PBEsol predicts that Sb2FeAlO6 (C2/m) (remark: doubtful) has a total magnetic moment per atom of 0.25 Bohr magnetons per atom.